Calculated properties

At the PBEsol level, the (100) surface of TbAgTe2 (space group P-421m) (13.9 Å film) (remark: not the ground state) shows an electron affinity χ of 5.2 eV.

According to HSEsol, the (100) surface plane of Mg3SnSe4 (space group No. 121) (12.3 Å slab) has an electron affinity χ of 5.1 eV.

According to TASK, the (010) surface of YMoN3 (space group P21/m) (7.3 Å film) has an electron affinity χ of 2.2 eV.

At the TASK level, the (11-20) surface plane of Ti2Fe3Sb2 (space group No. 160) (10.4 Å slab) shows an electron affinity χ of 3.5 eV.

At the vdW-DF3-opt2 level, a sheet of AsP (remark: doubtful) shows an electron affinity χ of 4.4 eV.

At the r2SCAN level, the (001) surface plane of Sr2Sc2O5 (space group No. 12) (11.1 Å slab) shows an electron affinity χ of 1.6 eV.

According to vdW-DF3-opt1, the (010) surface plane of LaCuO3 (space group No. 57) (19.0 Å slab) has an electron affinity χ of 4.4 eV.

According to r²SCAN+SOC, the (010) surface plane of InBiS2 (space group No. 12) (7.4 Å slab) has an electron affinity χ of 4.7 eV.